First-principles data

Within r2SCAN+rVV10, amorphous Hf48Nb31Zr21 oxide (remark: a learned potential made the glass) is found to have a mass density (ρ) of 6.872 g/cc, a Young's modulus of 123.206 GPa, an average cation coordination number of 6.240, an average distance between bonded atoms of 2.075 Å and a formation energy of -3.406 eV atom⁻¹. non-crystalline SiYAlOx (Si:Y:Al = 52:37:11) was studied in r2SCAN+rVV10 (remark: a learned potential made the glass), where its mean Born effective charge of aluminum equals 2.74 e, its mean Born effective charge of oxygen equals -1.88 e, its mean Born effective charge of silicon equals 3.19 e and its mean Born effective charge of yttrium equals 3.65 e.